Calculated properties

| Crystal | Symmetry | Case | measured | Method | Result |
|---|---|---|---|---|---|
| AuCoGeSi(100) slab | Pmn2$_{1}$ | 7.1 Å film | - | RPBE | DOS within ~0.2 eV of E$_{F}$ 0.517 states/eV per atom |
| Si$_{4}$C$_{3}$Ge(010) slab | Cm | 4.8 Å film | - | revPBE | DOS within ~0.2 eV of E$_{F}$ 0.329 states/eV per atom |
| SnO$_{2}$ | P6$_{3}$mc | isolated sheet, 1 layer | SnO2 (P42/mnm): ionisation energy = 7.9 eV (valence band maximum relative to vacuum) | HSE06@PBE | ionization energy 9.66 eV |
| CoNi3 | I4/mmm | - | - | GGA-PBEsol | ΔH$_{f}$ 0.00 eV/atom |